DFT results

PBEsol run on Ga₅AlN₆ (space group No. 156), -1.5% equibiaxial strain in (0001) finished: volume = 11.0 Å³ per atom